TlCuZrSe3 in Cmcm, (110) surface, 7.4 Å film by GGA-PBEsol -> electron affinity 4.08 eV
InAlS3 in Cmc2_1, 2D sheet, thickness of 3 layers by rVV10 -> electron affinity 5.19 eV
CsCaI3 in R-3c, (10-10) surface, film 7.5 angstroms in thickness by HSE -> electron affinity 1.95 eV
InAl4As3Sb2 in Cm, (010) surface, film 6.3 angstroms in thickness by rVV10 -> electron affinity 4.88 eV
Ca2SCl2 in R-3m, sheet, 1 layer by DFT-LDA -> electron affinity 3.79 eV
Cu2CrS4 in I-42m, 2D sheet, thickness of 3 layers by DFT-LDA -> electron affinity 5.37 eV
InAl3N2As2 in P3m1, (11-20) surface, film 3.6 angstroms in thickness by HSE12s (remark: doubtful: this k-mesh is coarse for a metal) -> electron affinity 3.25 eV
FrLuSe2, (11-20) film, about 8 Å thick (on the ordered crystal's own axes), with Cs for the outermost Fr by HSEsol -> electron affinity 1.89 eV
SiBiTe3, neutral Te vacancy in a sheet, 30-atom cell by GGA-PBEsol (remark: doubtful) -> electron affinity 4.30 eV
ordered Ga0.75Al0.25N in Cm, (010) surface, film 4.7 angstroms in thickness by PBE0@PBE -> electron affinity 3.33 eV
perovskite LuGaO3 in Pnma, (100) surface, 8.3 Å film by GGA-PBEsol -> electron affinity 3.78 eV
CsAuTe, (001) film, about 14 Å thick by HSE -> electron affinity 2.11 eV
Rb2PdCl3I in Amm2, (110) surface, film 6.2 angstroms in thickness by r2SCAN+rVV10 -> electron affinity 3.86 eV
LiSrP in P63/mmc, (11-20) surface, 6.5 Å film by GGA-PBEsol -> electron affinity 2.97 eV
Hg3ZnSe2Te2 in R3m, (11-20) surface, film 8.8 angstroms in thickness by r²SCAN -> electron affinity 4.28 eV
ordered Sn0.5Ge0.5Se2 in C2/c, 2D sheet, thickness of 2 layers by HSE12 -> electron affinity 5.31 eV
MgZn2Te3 in C222_1, (110) surface, film 5.9 angstroms in thickness by r²SCAN -> electron affinity 3.43 eV
Be2HgZnSe4 in Cm, (010) surface, film 3.9 angstroms in thickness by HISS+SOC -> electron affinity 3.12 eV
Sr2Zn3O5 in Immm, (010) surface, film 4.2 angstroms in thickness by DFT-LDA -> electron affinity 2.78 eV
MgHN in Ama2, (110) surface, film 7.0 angstroms in thickness by WC -> electron affinity 2.49 eV
ordered InSe0.5S0.5 in Pmn2_1, 2D sheet, thickness of 3 layers by r2SCAN+D3(BJ)-ATM+SOC -> electron affinity 4.53 eV
Al3BNP3 in Cm, (010) surface, film 8.7 angstroms in thickness by r2SCAN+D4 -> electron affinity 4.32 eV
CuV2F12 in P-1, 2D sheet, 1-layer by DFT-LDA -> electron affinity 7.86 eV
LaCu2F6 in C2/m, (110) surface, film 7.4 angstroms in thickness by HISS (remark: doubtful: this k-mesh is coarse for a metal) -> electron affinity 4.91 eV
post-perovskite MgGeO3 in Cmcm, (110) surface, film 5.4 angstroms in thickness by r²SCAN -> electron affinity 3.41 eV
RbCuTe3 in C2/c, (001) surface, 3.8 Å film by vdW-DF3-opt2 -> electron affinity 4.19 eV
ordered MoS0.5Se1.5, 2D sheet by HSE (remark: doubtful) -> electron affinity 3.99 eV
W2Mo3Se10 in Cm, sheet, 2 layers by r2SCAN+rVV10 (remark: doubtful) -> electron affinity 3.91 eV
SrNiTeO6 in P312, (11-20) surface, film 7.5 angstroms in thickness by GGA-PBEsol (remark: doubtful: the cells may be in different spin or electronic states, so their differences needn't come from the stated change) -> electron affinity 5.93 eV
Fr2Se in Fm-3m, (110) surface, film 14.9 angstroms in thickness by r²SCAN -> electron affinity 1.60 eV
ordered Ba0.5Sr0.5Te in P4/mmm, (110) surface, film 17.0 angstroms in thickness by rev-vdW-DF2 -> electron affinity 2.87 eV
CdHg2SeTe2 in Cmc2_1, (010) surface, film 7.8 angstroms in thickness by r2SCAN+D4 -> electron affinity 4.21 eV